Calculations on gaseous Cr(acac)2 (name: bis(acetylacetonato)chromium) with ωB97X-D3(BJ) yield a zero-point energy correction of 6.193 eV.
With DD-r²SCAN, we obtain for a H interstitial in HfO2 in Pca2_1 (spin state with total moment 0 μB for defect charge +1 and 1 μB for defect charge 0) (remark: one charge is never the lowest (negative U); from an extrapolated curve; such values missed their lab check) a structural relaxation energy of the q = 0 state from the atomic positions of the q = +1 state of 1.45 eV and a S (q = 0, from the q = +1 geometry) of 32.